## Bi2IrO6 (Pc), temperature: 300 K
r2SCAN results
100 × F_cubic/F_harmonic at classical thermal displacements: 15
percentage contribution of four-phonon processes to the scattering of heat-carrying phonons: 10
percentage contribution of tunneling to thermal conductivity: 28

## Mg2Pt3O8 (C2/m), at 600 K
r2SCAN results
100 × F_cubic/F_harmonic at classical thermal displacements: 19
percentage contribution of four-phonon processes to the scattering of heat-carrying phonons: 8
percentage contribution of tunneling to thermal conductivity: 3

## PdSeO3 (C2/m), at 600 K
r2SCAN+rVV10 results
100 × F_cubic/F_harmonic at classical thermal displacements: 22
percentage contribution of four-phonon processes to the scattering of heat-carrying phonons: 29
percentage contribution of tunneling to thermal conductivity: 16

## Hf5Te4 (I4/m), at 300 K
r2SCAN results
100 × F_cubic/F_harmonic at classical thermal displacements: 16
percentage contribution of four-phonon processes to the scattering of heat-carrying phonons: 3
percentage contribution of tunneling to thermal conductivity: 3